Computed values

compound & symmetry & case & method & remark & result \\
\hline
monoclinic Rb$_{2}$AuCuTe$_{2}$ & C2/m & (100) surface plane, 8.0 Å thick film & DFT-HSE06 & - & surface energy 0.06 J m-2 \\
cubic Fe$_{3}$Sn & Pm$\bar{3}$m & (111) surface plane, 4.3 Å thick film & DFT-PBEsol & doubtful & D(E) averaged from about 0.2 eV below to about 0.2 eV above E$_{F}$ 1.140 states/eV per atom; spin polarization near the Fermi level -62.00 % \\
MgScPtAu & F-43m & (110) surface, 4.6 Å film & r2SCAN+SOC & - & work function Φ 3.80 eV \\
hexagonal BaNi$_{2}$Ge & P6$_{3}$/mmc & tin-for-germanium substitution, 1 out of 8 & r2SCAN+SOC & doubtful: it includes the strain energy of another functional's geometry & ΔE$_{sub}$ 0.45 eV \\